Simulation summary

At the PBEsol level, SrAgAu₄ (P6̄m2) shows a mean atomic volume of 20.6 A^3/atom.
At the PBEsol level, CsErS₂ (R3̄m) shows a mean atomic volume of 27.8 A^3/atom.